Computed values

Within r2SCAN shifted to the HSE06 gap with spin–orbit coupling, RbAu4TlP2 (I-4) is found to have a n(E ⊥ c) at 589 nm of 4.03 and a c-axis refractive index at 589 nm of 2.87.
AgCrF$_{6}$ (P-1) was studied in r2SCAN+U shifted to the HSE06 gap, where its index of refraction at 589 nm along a principal axis tilted 12° from b equals 1.98, its principal index of refraction at λ = 589 nm with vibration direction 39° from c equals 2.11 and its n(589 nm) at 50° from the a axis equals 2.26.
Na$_{2}$Hf(OH)$_{6}$ (R-3) was studied in r2SCAN+rVV10 shifted to the HSE06 gap, where its n(E ⊥ c) at 589 nm equals 1.61 and its c-axis refractive index at 589 nm equals 1.63.
Within r2SCAN shifted to the HSE06 gap, Na$_{2}$Mg$_{2}$AsP (P4mm) is found to have a n(E ⊥ c) at 589 nm of 3.06 and a c-axis refractive index at 589 nm of 2.86.
Within r2SCAN+U shifted to the HSE06 gap, BaY$_{2}$CoO$_{5}$ (Pnma) is found to have a real part of the refractive index for E ∥ a at 589 nm of 2.07, a refractive index for 589 nm light polarised parallel to the b-axis of 2.03 and a c-axis refractive index at 589 nm of 2.05.
Within r2SCAN+U shifted to the HSE06 gap, Li4FeNbO6 (C2) is found to have a refractive index at 589 nm normal to the ab plane of 2.01, a n(589 nm, E nearly ⊥ ac) of 2.12 and a n(589 nm) at 3° from the a axis of 2.14.
Within r2SCAN shifted to the HSE06 gap, CuMg$_{2}$TeO$_{6}$ (P1) is found to have an index of refraction at 589 nm along a principal axis tilted 60° from b of 1.85, an index of refraction at 589 nm along a principal axis tilted 31° from b of 1.92 and a principal index of refraction at λ = 589 nm with vibration direction 34° from c of 1.93.
Co$_{3}$Sb(PO$_{4}$)$_{4}$ (Pm) was studied in r2SCAN+U shifted to the HSE06 gap, where its index of refraction at 589 nm along a principal axis tilted 44° from b equals 1.90, its index of refraction at 589 nm along a principal axis tilted 49° from b equals 1.83 and its principal index of refraction at λ = 589 nm with vibration direction 23° from c equals 1.99.
Li$_{3}$PmSm$_{2}$Te$_{6}$ (C2/m) was studied in r2SCAN+rVV10 shifted to the HSE06 gap, where its refractive index at 589 nm normal to the ab plane equals 3.09, its refractive index for 589 nm light polarised parallel to the b-axis equals 3.34 and its real part of the refractive index for E ∥ a at 589 nm equals 3.34.
Within r2SCAN+U shifted to the HSE06 gap, SrCo$_{2}$(AsO$_{4}$)$_{2}$ (R-3) is found to have a n(E ⊥ c) at 589 nm of 1.90 and a c-axis refractive index at 589 nm of 1.88.
Within r2SCAN shifted to the HSE06 gap, KEu(SO$_{4}$)$_{2}$·H$_{2}$O (P2$_{1}$/c) is found to have a refractive index for 589 nm light polarised parallel to the b-axis of 1.66, a principal index of refraction at λ = 589 nm with vibration direction 48° from c of 1.67 and a n(589 nm) at 19° from the a axis of 1.74.
AlTe (C2/m) was studied in r2SCAN+rVV10 shifted to the HSE06 gap, where its refractive index at 589 nm normal to the ab plane equals 2.76, its refractive index for 589 nm light polarised parallel to the b-axis equals 2.92 and its real part of the refractive index for E ∥ a at 589 nm equals 2.97.
Within r2SCAN shifted to the HSE06 gap, SrHAsO$_{4}$·H$_{2}$O (Pbca) is found to have a real part of the refractive index for E ∥ a at 589 nm of 1.65, a refractive index for 589 nm light polarised parallel to the b-axis of 1.66 and a c-axis refractive index at 589 nm of 1.66.
CaBiO$_{2}$Br (P2$_{1}$/m) was studied in r2SCAN shifted to the HSE06 gap, where its 589 nm index of refraction with vibration direction approximately normal to (100) equals 2.00, its refractive index for 589 nm light polarised parallel to the b-axis equals 2.08 and its principal index of refraction at λ = 589 nm with vibration direction 6° from c equals 2.11.
Within r2SCAN shifted to the HSE06 gap, CsBe$_{2}$(HPO$_{4}$)(PO$_{4}$) (P-1) is found to have a n(589 nm) at 34° from the a axis of 1.58, a principal index of refraction at λ = 589 nm with vibration direction 25° from c of 1.58 and an index of refraction at 589 nm along a principal axis tilted 43° from b of 1.60.
Within r2SCAN shifted to the HSE06 gap, GeTa(PO$_{4}$)$_{3}$ (R3c) is found to have a n(E ⊥ c) at 589 nm of 1.71 and a c-axis refractive index at 589 nm of 1.69.
Within r2SCAN+rVV10 shifted to the HSE06 gap, Sr$_{2}$ZnSbAs (Cmc2$_{1}$) is found to have a real part of the refractive index for E ∥ a at 589 nm of 4.18, a refractive index for 589 nm light polarised parallel to the b-axis of 3.66 and a c-axis refractive index at 589 nm of 3.75.
MnIn2IO8 (Cmmm) was studied in r2SCAN shifted to the HSE06 gap, where its real part of the refractive index for E ∥ a at 589 nm equals 2.16, its refractive index for 589 nm light polarised parallel to the b-axis equals 1.97 and its c-axis refractive index at 589 nm equals 2.10.
Within r2SCAN shifted to the HSE06 gap, AgMg2WO6 (P21/c) is found to have a refractive index for 589 nm light polarised parallel to the b-axis of 0.74, a n(589 nm) at 10° from the a axis of 0.72 and an index of refraction at 589 nm almost perpendicular to the ab-plane of 2.31.
Ba2SeS6 (P-1) was studied in r2SCAN+rVV10 shifted to the HSE06 gap, where its n(589 nm) at 35° from the a axis equals 2.44, its index of refraction at 589 nm along a principal axis tilted 47° from b equals 2.66 and its index of refraction at 589 nm along a principal axis tilted 43° from b equals 3.04.
Within r2SCAN+rVV10 shifted to the HSE06 gap, K₂LaCeS₄ (#10) is found to have a refractive index at 589 nm normal to the ab plane of 1.97, a refractive index for 589 nm light polarised parallel to the b-axis of 2.08 and a real part of the refractive index for E ∥ a at 589 nm of 2.08.
AcFeHfO$_{5}$ (C2/c) was studied in r2SCAN+U shifted to the HSE06 gap, where its n(589 nm) at 30° from the a axis equals 1.97, its principal index of refraction at λ = 589 nm with vibration direction 52° from c equals 2.03 and its refractive index for 589 nm light polarised parallel to the b-axis equals 2.06.
LaSi$_{2}$P$_{6}$ (Cmc2$_{1}$) was studied in r2SCAN shifted to the HSE06 gap, where its real part of the refractive index for E ∥ a at 589 nm equals 3.75, its refractive index for 589 nm light polarised parallel to the b-axis equals 3.97 and its c-axis refractive index at 589 nm equals 3.78.
Li$_{2}$CaThS$_{4}$ (P2/m) was studied in r2SCAN shifted to the HSE06 gap, where its n(589 nm) at 43° from the a axis equals 2.33, its refractive index for 589 nm light polarised parallel to the b-axis equals 2.42 and its principal index of refraction at λ = 589 nm with vibration direction 24° from c equals 2.43.